DFT results

Q: What does r2SCAN give for Li₂TcF₆ (space group P4₂/mnm, tetragonal)?
A: The heat of formation is -2.84 eV per atom.

Q: What does r2SCAN give for spinel CuCo₂Se₄?
A: The Fermi-level DOS projected onto Cu 3d orbitals (per eV per Cu atom) is 0.31, the Fermi-level DOS projected onto Co 3d orbitals (per eV per Co atom) is 0.54 and the Fermi-level DOS projected onto Se 4p orbitals (per eV per Se atom) is 0.46.

Q: What does r2SCAN give for MgGaSn4 (space group P21/c)?
A: The hyperbolic bandwidth is 0.00 eV and the interband ε_2 averaged over 800–2500 nm is 95.

Q: What does r2SCAN+rVV10 give for Na₃Mn₂ZrTe₆ (space group C2/m, monoclinic)?
A: The shortest Mn–Te bond length is 2.87 Å, the shortest Zr–Te bond length is 2.91 Å and the shortest Na–Te bond length is 3.16 Å.